crystal  case  functional  remark  photoluminescence linewidth at 0 K for recombination of a valence-band hole with the defect in charge state 0 [eV]
silicon  interstitial N adjacent to Ge at a substitutional site (N_i–Ge_Si), total magnetic moment 0 μB for q = +1 and 1 μB for q = 0  HISS  such values missed their lab check  0.15